First-principles data

| formula | space group | system | theory | remark | formation energy [eV] |
|---|---|---|---|---|---|
| Zn7S6Te | R3m | neutral zinc monovacancy (V(Zn)) (site 6 of 7), 42-atom supercell, elemental reference states | GGA-PBEsol | - | 2.31 |
| Cs2NaFeBr6 | I4/mmm | neutral interstitial helium atom (He(i)), 30-atom supercell, elemental reference states | HSE | not the ground state; doubtful: it includes the strain energy of another functional's geometry | 0.46 |
| HfPtSe2Te2 | - | neutral antisite platinum on the hafnium sublattice (Pt(Hf)) in a sheet, 36-atom supercell, elemental reference states | GGA-PBEsol | - | 2.21 |
| LaScNi4 | F-43m | neutral Ni vacancy, 24-atom cell, from the pure elements | r2SCAN+rVV10 | - | 1.71 |
| HfCo2Al | Fm-3m | neutral Hf vacancy, 32-atom cell, from the pure elements | MACE-MPA-0 (machine-learned potential) | - | 3.81 |
| ordered MoS0.5Se1.5 | Pmm2 | neutral sulfur monovacancy (V(S)), 48-atom supercell, elemental reference states | rVV10 | - | 3.13 |
| MgZn2S3 | P31m | neutral sulfur monovacancy (V(S)) (next to 1 Mg and 3 Zn), 36-atom supercell, elemental reference states | PET-MAD-S 1.6+D3(BJ) (machine-learned potential) | - | 4.48 |
| Li2VF6 | P4_2/mnm | neutral native lithium interstitial (Li(i)), 36-atom supercell, elemental reference states | GGA-PBEsol | - | -2.74 |
| Sr2TiOsO6 | Fm-3m | neutral oxygen monovacancy (V(O)), 40-atom supercell, elemental reference states | r²SCAN | - | 4.96 |
| La2TiIr3Si4 | P-4m2 | neutral H interstitial, 30-atom cell, from the pure elements | r2SCAN+SOC | doubtful: it includes the strain energy of another functional's geometry | 0.08 |
| Ti3Co4Cu | R-3m | neutral Co vacancy (next to 6 Co, 1 Cu and 7 Ti), 32-atom cell, from the pure elements | HSE | doubtful: it includes the strain energy of another functional's geometry | 0.63 |
| Ca2RhPt3 | R-3m | neutral rhodium monovacancy (V(Rh)), 24-atom supercell, elemental reference states | SevenNet-l3i5 (machine-learned potential) | - | 0.88 |
| TaWS4 | P-6m2 | neutral S vacancy (next to 3 W), 24-atom cell, from the pure elements | optB88-vdW | - | 4.12 |
| La3Y2Sn3 | P6_3/mcm | neutral lanthanum monovacancy (V(La)), 32-atom supercell, elemental reference states | r²SCAN | - | 2.73 |
| CrNi3Te4 | P-43m | neutral antisite chromium on the tellurium sublattice (Cr(Te)), 32-atom supercell, elemental reference states | r²SCAN | doubtful: it includes the strain energy of another functional's geometry | 2.65 |
| Ca2BiTaO6 | R-3 | neutral oxygen monovacancy (V(O)), 30-atom supercell, elemental reference states | r²SCAN | doubtful: the cells may differ in a second way, such as a distortion that only some of them made, so their differences needn't come from the stated change | 4.47 |
| Ti4NbCN4 | I4/mmm | neutral antisite titanium on the niobium sublattice (Ti(Nb)), 50-atom supercell, elemental reference states | GGA-PBEsol | - | -1.17 |
| ordered TiSnS0.5Se3.5 | P1 | neutral selenium monovacancy (V(Se)) (site 2 of 5), 36-atom supercell, elemental reference states | rVV10 | - | 0.28 |
| RbNaPtF6 | P312 | neutral native sodium interstitial (Na(i)), 27-atom supercell, elemental reference states | GGA-PBEsol | - | -1.59 |
| CaIrGa3 | I4mm | neutral Ga vacancy (8-fold site), 25-atom cell, from the pure elements | r²SCAN | doubtful: it includes the strain energy of another functional's geometry | 1.82 |
| CaPd2Zn2 | I4/mmm | neutral interstitial boron atom (B(i)), 30-atom supercell, elemental reference states | GGA-PBEsol | - | 0.83 |
| In3Ga4P3As4 | R3m | neutral indium monovacancy (V(In)) (next to 4 P), 42-atom supercell, elemental reference states | PET-OMat-S (machine-learned potential) | - | 3.70 |
| MgZr2Pt2 | P4/mbm | neutral antisite platinum on the zirconium sublattice (Pt(Zr)), 30-atom supercell, elemental reference states | OFR2 | doubtful: it includes the strain energy of another functional's geometry | 1.42 |
| SrAg8Ga4 | C2/m | neutral silver monovacancy (V(Ag)) (14-fold site), 26-atom supercell, elemental reference states | r2SCAN+SOC | doubtful: it includes the strain energy of another functional's geometry | 0.51 |
| Mg4CuGa | C2/c | neutral Ga-on-Mg antisite (12-fold site), 24-atom cell, from the pure elements | r2SCAN+SOC | doubtful: it includes the strain energy of another functional's geometry | -0.15 |
| RuNi3Si4 | R3 | neutral silicon monovacancy (V(Si)) (next to 6 Ni, 1 Ru and 6 Si), 32-atom supercell, elemental reference states | PET-OMat-S (machine-learned potential) | - | 0.20 |
| Ag4Zn3 | Cmmm | neutral Ag vacancy (15-fold site), 28-atom cell, Zn-rich | GGA-PBEsol | - | 0.93 |
| ordered In0.875Al0.125P0.875As0.125 | Pm | neutral antisite arsenic on the phosphorus sublattice (As(P)) (site 2 of 7), 32-atom supercell, elemental reference states | MACE-MPA-0 (machine-learned potential) | - | 0.04 |
| Cs2AgAs | Cmcm | neutral silver monovacancy (V(Ag)), 32-atom supercell, elemental reference states | r2SCAN+D4 | - | 1.25 |
| TiCo4Al3 | I4/mmm | neutral Ti vacancy, 32-atom cell, from the pure elements | MACE-MPA-0 (machine-learned potential) | - | 3.29 |
| Ta3Mo2 | I4/mmm | neutral molybdenum monovacancy (V(Mo)), 25-site supercell, μ_Mo at the Mo-rich limit | PET-OMat-S (machine-learned potential) | - | 3.04 |
| Pd5Se8 | I-4m2 | neutral antisite palladium on the selenium sublattice (Pd(Se)) (3-fold site), 26-site supercell, μ_Pd at the Pd-rich limit | DFT-LDA | doubtful: it includes the strain energy of another functional's geometry | 0.94 |